Simulation summary

WReO₆ (tungsten rhenium oxide), two-dimensional crystal, biaxially strained in plane by -0.5%
functional: GGA-PBEsol
remark: doubtful
electron work function: 6.7 eV

cubic Sr₂HfSnO₆ (strontium hafnium tin oxide) (space group Fm3̄m, no. 225)
functional: GGA-PBE
calculated direct gap Eg,dir: 3.757 eV

rhombohedral AgCuAl₂ intermetallic (space group R3m, no. 160), (112̄0) in-plane biaxial strain of -2%
functional: GGA-PBE
remark: doubtful
mean magnitude of the group velocity on the Fermi surface: 8.012 10⁵ m/s

hexagonal TiAs (titanium arsenide) (space group P6₃/mmc, no. 194)
functional: MS2
density of states N(E) averaged over approximately EF ± 0.2 eV: 0.407 states/eV per atom

tetragonal TlInAs₂ (thallium indium arsenide) (space group P4/mmm, no. 123)
functional: GGA-PBEsol
heat of formation: 0.1 eV atom⁻¹

C2Si3O10 (space group C2)
functional: GGA-PBE
remark: doubtful
harmonic average of the effective mass of holes over crystal directions: 4.053 m_e

NbSe₂ (niobium selenide), two-dimensional crystal, uniaxially strained in-plane by +2.4%, normal to a shortest lattice vector
functional: rSCAN
electron work function: 5.7 eV

CuAu-ordered In₀.₅Ga₀.₅P (space group P4̄m2, no. 115)
functional: HSEsol
calculated direct gap Eg,dir: 1.771 eV
experiment: In0.5Ga0.5P (alloy, F-43m): band gap 1.9 eV (298 K, direct, random alloy (disordered Ga/In))

MoTe₂ (molybdenum telluride), two-dimensional crystal, uniaxially strained in-plane by +0.8%, normal to a shortest lattice vector
functional: r²SCAN
ionisation energy: 5.1 eV

trigonal V₃S₄Se₂ (space group P3̄m1, no. 164), uniaxially strained by +0.5% along [112̄0]
functional: PBE+D2
calculated electronic band gap: 0.0 eV

tetragonal Fe₂Tc₂O₇ (iron technetium oxide) (space group I4₁/amd, no. 141)
functional: r²SCAN
net spin moment: 0.0 Bohr magnetons per atom

FeNbAs2Cl2 (space group P-6m2), spins alternating (0001) planes
functional: PBE+D3(BJ)
V/N: 18 Å³ per atom

Mg6MnCoO8 (space group P4/mmm)
functional: r²SCAN
net spin moment: 0.1 Bohr magnetons per atom

C14 Laves phase Fe₂Nb, (0001) in-plane biaxial strain of +1%
functional: GGA-PBE
V/N: 13 Å³ per atom

monoclinic ordered PtGe₀.₂₅Si₀.₇₅ (space group Pm, no. 6)
functional: GGA-PBEsol
unit-cell parameter a: 5.629 Å
unit-cell parameter b: 3.623 Å
cell length c: 5.972 Å
density: 12.78 g/cm3
⟨dNN⟩: 2.429 Å
conventional unit cell angle β: 90.18 degrees

Ti2MnFe (space group P4/mmm), +2.25% biaxial strain in the (001) plane
functional: LDA
net spin moment: 0.1 Bohr magnetons per atom